First-principles data

Within r2SCAN meta-GGA, trigonal Y₇TiIr₁₆O₄₈ in P31m is found to have a bulk elastic modulus of 177 GPa.
Within r2SCAN meta-GGA, orthorhombic KAl₃O₅ in P2₁2₁2₁ is found to have a bulk elastic modulus of 106 GPa.
Y5Ru3 in P4/mmm was studied in r2SCAN meta-GGA, where its bulk elastic modulus equals 69 GPa.
LiMg3InO5 in Cm was studied in r2SCAN+rVV10, where its bulk elastic modulus equals 153 GPa.
tetragonal YScAl in I4/mmm was studied in r2SCAN meta-GGA, where its bulk elastic modulus equals 62 GPa.
Within r2SCAN meta-GGA, orthorhombic SrNiO₃ in Pnma is found to have a bulk elastic modulus of 96 GPa.
Within GGA-PBEsol, Li4Ta3W4Re3N16 in Amm2 is found to have a bulk elastic modulus of 265 GPa.
Within r2SCAN+rVV10, monoclinic Ag₄HgGe₂S₇ in Cc is found to have a bulk elastic modulus of 54 GPa.
orthorhombic K₂CdO₂ in Pbcn was studied in r2SCAN+rVV10, where its bulk elastic modulus equals 49 GPa.
Within r2SCAN meta-GGA, tetragonal Ti₅Re₃OsPd in P4/mmm is found to have a bulk elastic modulus of 230 GPa.
Ta2BSe2 in R-3m was studied in r2SCAN+rVV10, where its bulk elastic modulus equals 67 GPa.
trigonal Ti₆CO₂ in P3̄1m was studied in r2SCAN meta-GGA, where its bulk elastic modulus equals 196 GPa.